Calculated properties

MgHg2PbTe4 (I-4, no. 82) by GGA-PBEsol → calculated E_g 0.73 eV
GaAgSc (P-6m2, no. 187), under uniaxial strain of +1.5% in the [1-100] direction, other dimensions fixed by LDA → density of states N(E) averaged over approximately E_F ± 0.2 eV 0.723 states/eV per atom, mean Fermi velocity ⟨v_F⟩ 4.306 10⁵ m/s, ΔE vs. the undeformed cell 2.503 meV per atom, uniaxial tensile stress (negative in compression) 3.091 GPa
Al2STe2 (Imm2, no. 44) by evGW@r2SCAN → calculated E_g 3.79 eV
TaYN2 (P6_3/mmc, no. 194), at the lattice parameters of ScTaN2 by r²SCAN → density of states N(E) averaged over approximately E_F ± 0.2 eV 0.026 states/eV per atom
RhTlLi2O4 (P2/m, no. 10) by r²SCAN → lowest ω_opt(Γ) (< 0 if imaginary) -168.1 cm⁻¹, average high-frequency dielectric constant 6.150, zero-frequency electronic refractive index (directional average) 2.480
Cu3Nb2 (Immm, no. 71), at the lattice parameters of Nb2Pd3 by GGA-PBEsol → density of states N(E) averaged over approximately E_F ± 0.2 eV 0.796 states/eV per atom
CaCuMnGe2 (I-4m2) by r²SCAN → lowest ω_opt(Γ) (< 0 if imaginary) 79.32 cm⁻¹
InAlPBi (Pmc2_1, no. 26) by revTPSS (remark: doubtful: it includes the strain energy of another functional's geometry) → E_form -0.02 eV atom⁻¹